First-principles data

Ca$_2$IrPd$_3$Ga$_4$ (space group #115), neutral Ir-on-Pd antisite (4-fold site), 30-atom host supercell
functional: r2SCAN
average outward relaxation of the first-neighbor shell around the defect: -0.029 Å
largest displacement of a host atom: 0.045 Å